Within GGA-PBEsol, the (100) facet of Al3InAs4 in #139 (slab thickness = 8.1 Å) is found to have a computed energy band gap of 0.0 eV.
The (010) facet of MnCoBaGe2 in #43 (slab thickness = 8.0 Å) was studied in GGA-PBE (remark: doubtful), where its surface energy γ equals 1.0 J m⁻².
The neutral Sb_As defect in In4PAsSb2 in #156 (-0.75% biaxial strain in the (0001) plane of the ordered structure, 32-atom supercell) was studied in HSE03, where its computed HOMO-LUMO gap equals 0.000 eV.
Within DFT-LDA, the Cu_Cd defect in ZnCd3S4 in #215 (1 of 12 replaced) is found to have a lattice parameter a of 5.610 Å, a doped-site bond distance d_avg, averaged over the 4 nearest neighbours of 2.261 Å and a relative change in volume per atom of -2.412 %.
Within GGA-PBEsol, InAl3AsPSb2 in Cm is found to have a ΔE_f of -0.2 eV atom⁻¹.
The (0001) facet of InGaO3 in #148 (slab thickness = 9.4 Å) was studied in r²SCAN, where its surface energy γ equals 1.3 J m⁻².
Within HSEsol, the neutral Vac_Li defect in NbTaLiNaO6 in #146 (40-atom host supercell) is found to have a computed largest gap near E_F of 5.543 eV, a computed HOMO-LUMO gap of 0.000 eV, a cell spin magnetic moment of 1 μ_B and a maximum site-projected spin moment of 0.112 μ_B.
The (110) facet of Sn2S3Se in #44 (slab thickness = 5.2 Å) was studied in GGA-PBEsol, where its nearest-neighbor distance averaged over all atoms equals 2.496 Å, its slab thickness d between the centres of the outermost atoms equals 3.070 Å and its shortest interatomic distance equals 2.465 Å.
Cu2LaSi2 in #139 was studied in GGA-PBEsol, where its average volume per atom equals 17 Å3/atom.
A (001) film of NiSi (about 11 Å thick) was studied in r²SCAN, where its DOS near E_F (about ±0.2 eV) equals 0.355 states/eV per atom.
The As_S defect (site 3 of 3) in ZrHfS3Te in #156 (As doping level: 8.33%) was studied in PBE+D3(BJ), where its DOS near E_F (about ±0.4 eV) equals 0.242 states/eV per atom.
Within GGA-PBE, the (001) facet of NbTa2Ge3Si3 in #5 (slab thickness = 6.7 Å) is found to have a DOS near E_F (about ±0.2 eV) of 0.783 states/eV per atom.